We ran r2SCAN, of the electrons alone, at long wavelengths on MgVO(PO4)F2 (Aea2) and found that its refractive index is 1.800 and its birefringence is 0.232.